Simulation summary

[PBEsol] Ag₂Al₃ in I4/mmm, fixed Cu₂Al₃ cell: calculated Eg = 0.00 eV
[HSE06] InGeP in R3m (remark: doubtful: it includes the strain energy of another functional's geometry): formation energy per atom = 0.09 eV atom⁻¹